DFT results

C6H34B20N2O2 (space group P-1) was studied in HSE06, where its computed band gap equals 3.90 eV.
Within r²SCAN, Ba2La3Cu2CmO10 (space group #38) is found to have a computed band gap of 1.39 eV.
Within HSE06, Sr3Ir2O9 (space group #167) is found to have a computed band gap of 2.24 eV.
Within HSE06, Cs2Zn3GeP4 (space group C222) is found to have a computed band gap of 0.73 eV.
K2CeTeO6 (space group #225) was studied in r²SCAN, where its computed band gap equals 1.93 eV.
Pd6Ag3Sb (space group #11) was studied in HSE06, where its computed band gap equals 0.00 eV.
Within HSE06, Na4AgAt5 (space group #166) is found to have a computed band gap of 2.58 eV.
Within HSE06, CuAu3F9 (space group #20) is found to have a computed band gap of 1.92 eV.
KNd(SO4)2 (space group P21/c) was studied in HSE06 (remark: 4f levels left out), where its computed band gap equals 7.50 eV.
CuZnCr4Se8 (space group F-43m) was studied in HSE06, where its computed band gap equals 0.00 eV.
Eu2Mn(BO3)2 (space group #12) was studied in HSE06, where its computed band gap equals 2.24 eV.
Within r2SCAN+U, CrP2O7 (space group #5) is found to have a computed band gap of 0.00 eV.
Within HSE06, MgTi3S6 (space group #164) is found to have a computed band gap of 0.68 eV.
K5NpO5 (space group #5) was studied in HSE06, where its computed band gap equals 2.12 eV.
Within HSE06, Ba3LaPt2O9 (space group #15) is found to have a computed band gap of 0.34 eV.
IrSi64 (space group P-43m) was studied in r²SCAN, where its computed band gap equals 0.00 eV.